Ag2ZrCl6 (R-3) by PBEsol => theoretical band gap Eg 2.44 eV
ZrPd4Zn5 (P4/mmm), (110) facet, film 4.3 angstroms in thickness by r2SCAN => theoretical band gap Eg 0.00 eV
VPt2S4Te2 (C2/m), free-standing 2D crystal, thickness of 2 layers by HSE06+D3(BJ) => theoretical band gap Eg 0.00 eV
ordered Ta0.25Nb0.75Ru (P4/mmm), (110) facet, film 4.3 angstroms in thickness by HSE12s => theoretical band gap Eg 0.00 eV
Ag2In3Sn2 (C2/m), (110) facet, film 8.4 angstroms in thickness by HSE06 => theoretical band gap Eg 0.00 eV
MgNi2Al (Fm-3m) by r2SCAN => theoretical band gap Eg 0.00 eV
AgIn, (100) film, about 13 Å thick (on the ordered crystal's own axes), with Al for the outermost In by HSE06 => theoretical band gap Eg 0.00 eV
NbCo2Cu (Fm-3m), (110) facet, film 8.2 angstroms in thickness by HSE06 => theoretical band gap Eg 0.00 eV
YZn2Ge2 (Cmcm), (001) facet, film 7.9 angstroms in thickness by HSE06 => theoretical band gap Eg 0.00 eV
TiVC2 (P63/mmc), (11-20) facet, film 4.5 angstroms in thickness by HSE06 => theoretical band gap Eg 0.00 eV
ZrPtGe (Pnma) by MS-PBEl => theoretical band gap Eg 0.00 eV
TlIn4I5 (Immm), (100) facet, film 9.6 angstroms in thickness by HSE06 => theoretical band gap Eg 2.69 eV